Calculated properties

compound & symmetry & case & functional & remark & ΔE_sub [eV] \\
\hline
AlPO4 & Cmcm & Sn substituting for P, 1 in 8 & r2SCAN meta-GGA & doubtful & 7.07 \\
Sr4SbP2 & I-42d & In substituting for Sb, 1 in 4 & r2SCAN meta-GGA & - & 0.98 \\
monoclinic Ba2 La1 Nb1 O6 & C2/m & Ni(Nb) center, sublattice concentration 1/4 & r2SCAN+rVV10 & doubtful: it includes the strain energy of another functional's geometry & 9.59 \\
La2Ni4AuSb3 & P-4m2 & Ag substituting for Au, 1 in 4 & WC & doubtful: it includes the strain energy of another functional's geometry & 0.43 \\